Computed values

Compound; Symmetry; System; Functional; Remark; Result
RbTaP2O8; C2/m, #12; +1.5% uniaxial strain along [001]; SCAN; doubtful; hole eff. mass (directional harmonic avg.) 3.519 m_0
HgB2C8N8; P-3m1, #164; -; rev-vdW-DF2; doubtful; hole eff. mass (directional harmonic avg.) 3.728 m_0
Cd2SeTe; -; sheet; rMS-RPBEl; -; electronic density of states near the Fermi level (within about 0.2 eV) 0.187 states/eV per atom
manganese monoboride; I41/amd, #141; -; optB88-vdW; -; "electronic density of states near the Fermi level (within about 0.2 eV) 0.708 states/eV per atom; spin polarization near EF 24.76 %; maximum local spin moment 1.706 μB"